First-principles data

crystal; theory; remark; result
one gold atom on free-standing monolayer 1H-MoSe2 with oxygen in place of one selenium of the upper face; RPBE on r2SCAN+rVV10 geometries; not checked against measurements; "crossing barrier from the upper face to the lower face, with the landed adatom as initial state 4.17 eV; ΔE‡ for upward passage through the sheet, relative to the landing site on the lower face 4.20 eV"
single Ga atom on freestanding graphene with a divacancy whose 4 edge carbons each bind a single H; r2SCAN+rVV10; not checked against measurements; energy barrier for passing through the monolayer from the landing site 1.97 eV
single tungsten adatom on suspended monolayer PtS2 (1T polytype) without defects; rev-vdW-DF2 on r2SCAN+rVV10 geometries; "not checked against measurements; assumes that the spin changes freely"; energy barrier for passing through the monolayer from the landing site 1.78 eV
Ni adatom on free-standing h-BN monolayer containing a four-atom nanopore (one N and its three nearest neighbours) with one H attached to each of its 6 rim atoms; HSE06+rVV10 on r2SCAN+rVV10 geometries; "not checked against measurements; a trap on the path costs more to leave"; energy barrier for passing through the monolayer from the landing site 0.88 eV